DFT results

* CdHg2Cs2Se3S (C2/m): r²SCAN net magnetization 0.00 μB per atom
* Ru3YB2 (P6/mmm): r²SCAN net magnetization 0.00 μB per atom
* Ni5GeO8 (C2/m): r2SCAN+U net magnetization 0.00 μB per atom
* PaSr2P3 (C2/m): r²SCAN net magnetization 0.00 μB per atom
* SnGeTeSe (P21/m): r2SCAN+rVV10 net magnetization 0.00 μB per atom
* Ir2Te5 (P1): r2SCAN+rVV10 net magnetization 0.00 μB per atom
* V5Cr2Li5O12 (P1): r2SCAN+U net magnetization 0.00 μB per atom
* TiCu2Te4 (I-42m): r2SCAN+rVV10 net magnetization 0.00 μB per atom
* AuPt2SrO6 (Cmmm): r²SCAN net magnetization 0.00 μB per atom
* BaRuO4 (Pnma): r²SCAN net magnetization 0.00 μB per atom
* Ti2CoCaO6 (P42/nmc): r2SCAN+U (remark: the magnetic order is undecided) net magnetization 0.00 μB per atom
* GaAgMg (Pnma): r²SCAN net magnetization 0.00 μB per atom
* AgCu3P8 (P21/c): r²SCAN net magnetization 0.00 μB per atom
* Dy6Ga3Sn7 (P-6): r²SCAN (remark: 4f moments left out) net magnetization 0.00 μB per atom
* patronite vanadium tetrasulfide (C2/c): r2SCAN+rVV10 net magnetization 0.00 μB per atom
* RhIr2Sn3 (Pmc21): r²SCAN net magnetization 0.00 μB per atom
* Sc2Mn6S9 (P-31m): r²SCAN net magnetization 0.00 μB per atom
* chalcopyrite copper indium telluride: r2SCAN+rVV10 net magnetization 0.00 μB per atom
* In4Zn2Ag6La (Ibam): r²SCAN net magnetization 0.00 μB per atom
* Mg4VO5 (P-3m1): r2SCAN+U net magnetization 0.00 μB per atom
* CaPtAuRhO6 (P2/m): r²SCAN net magnetization 0.00 μB per atom
* Zr2Sc4SiS5 (C2/m): r²SCAN net magnetization 0.00 μB per atom
* RhScTe (F-43m): r2SCANh net magnetization 0.00 μB per atom
* Al2La4O9 (P21/c): HSE net magnetization 0.00 μB per atom
* fresnoite-type V3K2O8: HSE (remark: the magnetic order is undecided) net magnetization 0.08 μB per atom
* thorium oxyselenide (P4/nmm): r2SCAN+rVV10 net magnetization 0.00 μB per atom
* BaPdF4 (Cmc21): r2SCAN+rVV10 net magnetization 0.00 μB per atom
* TaCuLi2Se4 (P-42m): r²SCAN net magnetization 0.00 μB per atom
* In6LaCa (Fm-3m): r²SCAN net magnetization 0.00 μB per atom
* LiZnBS3 (Cc): r²SCAN net magnetization 0.00 μB per atom
* TaTi2Hf3N6 (C2/m): r²SCAN net magnetization 0.00 μB per atom
* MgSiTe5 (I-4): r2SCAN+rVV10 net magnetization 0.00 μB per atom